According to r2SCAN+SOC, RuAl₅ (P3̄m1, No. 164) has a volume of 15.4 A^3/atom.